Crystal, Symmetry, Method, Shortest distance between two atoms [Å]
Sc5ZrP6, "C2/m, #12", r2SCAN, 2.651
Ba2CaMoO6, "C2/m, #12", PBEsol, 1.919
Co2Hf3Ge4, "C2/m, #12", PBEsol, 2.291
Si2CGe, "C2/m, #12", PBEsol, 1.520